First-principles data

Crystal  Space group  Method  Remark  Result
Sr2YAgTe4  P2/m, #10  GGA-PBEsol  without LO-TO splitting  maximum zone-center phonon frequency (no LO-TO splitting) 171 1/cm
Ti3Cu4  I4/mmm, #139  GGA-PBEsol  -  frequency of the lowest Γ-point optical mode (negative values denote imaginary frequencies) 116.0 1/cm